Simulation summary

isolated neutral Rb–Cs atom pair, lowest electronic state found, unrestricted calculation
functional: scalar-relativistic r²SCAN
expectation value of S² at a separation of 1.4 Å: 2.41
expectation value of S² at a separation of 1.5 Å: 2.00
expectation value of S² at a separation of 1.6 Å: 0.00
expectation value of S² at a separation of 1.8 Å: 0.00
expectation value of S² at a separation of 2 Å: 0.00
expectation value of S² at a separation of 2.2 Å: 0.00

an isolated pair of neutral Be and Tc atoms, lowest electronic state found, spin-unrestricted
functional: scalar-relativistic r²SCAN
expectation value of S² at a separation of 0.8 Å: 0.76
expectation value of S² at a separation of 0.9 Å: 0.76
expectation value of S² at a separation of 1 Å: 0.77
expectation value of S² at a separation of 1.1 Å: 3.88
expectation value of S² at a separation of 1.2 Å: 3.91
expectation value of S² at a separation of 1.3 Å: 3.97

isolated neutral Y–Tc atom pair, lowest electronic state found, unrestricted calculation
functional: scalar-relativistic r²SCAN
expectation value of S² at a separation of 0.7 Å: 0.00
expectation value of S² at a separation of 0.8 Å: 0.00
expectation value of S² at a separation of 0.9 Å: 0.00
expectation value of S² at a separation of 1 Å: 0.00
expectation value of S² at a separation of 1.1 Å: 0.00
expectation value of S² at a separation of 1.2 Å: 0.00

isolated neutral Ba–Hf atom pair, lowest electronic state found, unrestricted calculation
functional: scalar-relativistic r²SCAN
expectation value of S² at a separation of 0.4 Å: 0.00
expectation value of S² at a separation of 0.45 Å: 0.00
expectation value of S² at a separation of 0.5 Å: 2.00
expectation value of S² at a separation of 0.6 Å: 1.00
expectation value of S² at a separation of 0.7 Å: 1.03
expectation value of S² at a separation of 0.8 Å: 2.01

isolated neutral Ti–Zn atom pair, lowest electronic state found, unrestricted calculation
functional: scalar-relativistic r²SCAN
expectation value of S² at a separation of 0.2 Å: 2.01
expectation value of S² at a separation of 0.25 Å: 6.01
expectation value of S² at a separation of 0.3 Å: 6.01
expectation value of S² at a separation of 0.35 Å: 2.02
expectation value of S² at a separation of 0.4 Å: 2.01
expectation value of S² at a separation of 0.45 Å: 0.00

isolated neutral Cd–Xe atom pair, lowest electronic state found, unrestricted calculation
functional: scalar-relativistic r²SCAN
expectation value of S² at a separation of 2.4 Å: 0.00
expectation value of S² at a separation of 2.6 Å: 0.00
expectation value of S² at a separation of 2.8 Å: 0.00
expectation value of S² at a separation of 3 Å: 0.00
expectation value of S² at a separation of 3.25 Å: 0.00
expectation value of S² at a separation of 3.5 Å: 0.00

an isolated pair of neutral Cr and Hf atoms, lowest electronic state found, spin-unrestricted
functional: scalar-relativistic r²SCAN
expectation value of S² at a separation of 0.7 Å: 0.00
expectation value of S² at a separation of 0.8 Å: 0.00
expectation value of S² at a separation of 0.9 Å: 0.00
expectation value of S² at a separation of 1 Å: 0.00
expectation value of S² at a separation of 1.1 Å: 0.00
expectation value of S² at a separation of 1.2 Å: 0.00

an isolated pair of neutral Ag and La atoms, lowest electronic state found, spin-unrestricted
functional: scalar-relativistic r²SCAN
expectation value of S² at a separation of 0.35 Å: 2.01
expectation value of S² at a separation of 0.4 Å: 2.01
expectation value of S² at a separation of 0.45 Å: 2.01
expectation value of S² at a separation of 0.5 Å: 2.01
expectation value of S² at a separation of 0.6 Å: 3.02
expectation value of S² at a separation of 0.7 Å: 0.00

an isolated pair of neutral Cl and V atoms, lowest electronic state found, spin-unrestricted
functional: scalar-relativistic r²SCAN
expectation value of S² at a separation of 0.5 Å: 2.01
expectation value of S² at a separation of 0.6 Å: 2.01
expectation value of S² at a separation of 0.7 Å: 2.01
expectation value of S² at a separation of 0.8 Å: 6.00
expectation value of S² at a separation of 0.9 Å: 6.01
expectation value of S² at a separation of 1 Å: 6.01

isolated neutral F–Al atom pair, lowest electronic state found, unrestricted calculation
functional: scalar-relativistic r²SCAN
expectation value of S² at a separation of 1.4 Å: 0.00

isolated neutral Cu–Pb atom pair, lowest electronic state found, unrestricted calculation
functional: scalar-relativistic r²SCAN
expectation value of S² at a separation of 0.35 Å: 4.76
expectation value of S² at a separation of 0.4 Å: 3.78
expectation value of S² at a separation of 0.45 Å: 0.77
expectation value of S² at a separation of 0.5 Å: 0.76
expectation value of S² at a separation of 0.6 Å: 0.76
expectation value of S² at a separation of 0.7 Å: 0.76

isolated neutral Rb–Cd atom pair, lowest electronic state found, unrestricted calculation
functional: scalar-relativistic r²SCAN
expectation value of S² at a separation of 3.5 Å: 0.76

isolated neutral F–Na atom pair, lowest electronic state found, unrestricted calculation
functional: scalar-relativistic r²SCAN
expectation value of S² at a separation of 0.35 Å: 0.47
expectation value of S² at a separation of 0.4 Å: 0.00
expectation value of S² at a separation of 0.45 Å: 0.00
expectation value of S² at a separation of 0.5 Å: 0.00
expectation value of S² at a separation of 0.6 Å: 0.00
expectation value of S² at a separation of 0.7 Å: 0.00

isolated neutral O–Cs atom pair, lowest electronic state found, unrestricted calculation
functional: scalar-relativistic r²SCAN
expectation value of S² at a separation of 1.8 Å: 0.76
expectation value of S² at a separation of 2 Å: 0.76

isolated neutral N–Pb atom pair, lowest electronic state found, unrestricted calculation
functional: scalar-relativistic r²SCAN
expectation value of S² at a separation of 0.2 Å: 0.75
expectation value of S² at a separation of 0.25 Å: 0.76
expectation value of S² at a separation of 0.3 Å: 0.75
expectation value of S² at a separation of 0.35 Å: 0.75
expectation value of S² at a separation of 0.4 Å: 0.75
expectation value of S² at a separation of 0.45 Å: 0.76

isolated neutral Li–Al atom pair, lowest electronic state found, unrestricted calculation
functional: scalar-relativistic r²SCAN
expectation value of S² at a separation of 0.6 Å: 2.10
expectation value of S² at a separation of 0.7 Å: 2.11
expectation value of S² at a separation of 0.8 Å: 2.11
expectation value of S² at a separation of 0.9 Å: 2.10
expectation value of S² at a separation of 1 Å: 2.10
expectation value of S² at a separation of 1.1 Å: 2.09